crystal & symmetry & method & result \\
\hline
W$_3$Mn$_{20}$C$_6$ & No. 166 & r²SCAN & rigidity modulus 100 GPa; Young's modulus of elasticity 244 GPa \\
Sn$_2$Se$_3$ & No. 62 & Boltzmann equation in r2SCAN+rVV10 & wave-like tunneling fraction of the lattice thermal conductivity at 300 K from the Boltzmann transport equation with r2SCAN 10.66 %; r2SCAN Boltzmann-transport lattice thermal conductivity anisotropy (highest/lowest direction) at 300 K 5.59; lowest directional κ$_L$ at 300 K (r2SCAN, phonon BTE) 0.52 W/(m K); mean relative phonon linewidth at 300 K (BTE, r2SCAN) 2.36 %; isotropic average of the lattice thermal conductivity tensor at 300 K (Boltzmann transport, r2SCAN meta-GGA) 1.37 W/(m K) \\
Y$_3$Ge$_2$ & No. 127 & r2SCAN+rVV10 & mean atomic volume 24.3 Å³ per atom \\
(221) YPb$_3$ surface & No. 221 & r²SCAN & work function 3.71 eV \\
LiSbF$_6$ & No. 148 & optB86b-vdW & mean atomic volume 12.8 Å³ per atom \\
Nb$_2$FeCo$_3$ & No. 194 & r²SCAN & ρ$_{calc}$ 8.82 g/cm³; decomposition energy (negative if stable) 86 meV atom⁻¹; cohesive energy 5.36 eV atom⁻¹; density of states at the Fermi level 1.11 per eV per atom \\
CdHfN$_2$ & No. 156 & r²SCAN & mean atomic volume 13.6 Å³ per atom \\
Ba$_3$NiO$_5$ & No. 140 & r²SCAN & mean atomic volume 17.0 Å³ per atom \\
(101) Ag$_2$HgSiS$_4$ surface & No. 121 & r²SCAN & surface formation energy 0.32 J/m² \\
CsCl-type TiAl & - & r2SCAN, with independent particles & extinction coefficient κ of the film at a wavelength of 248 nm 1.24; film RI at 248 nm 1.87 \\
pyrochlore La$_2$Ti$_2$O$_7$ & - & HSE & heat of formation -3.43 eV atom⁻¹ \\
(01-15) MnCo$_2$Al$_4$ surface & No. 166 & r²SCAN & work function 4.52 eV \\